Simulation summary

At the DFT-PBEsol level, the (110) surface of MoGeSi (space group I4mm) (4.6 Å film) (remark: doubtful: it includes the strain energy of another functional's geometry) shows a surface energy of 2.1 J/m². According to DFT-PBEsol, the (0001) surface of FeCo2 intermetallic (space group P-3m1) (6.2 Å slab) (remark: doubtful: it includes the strain energy of another functional's geometry) has a surface energy of 2.5 J/m².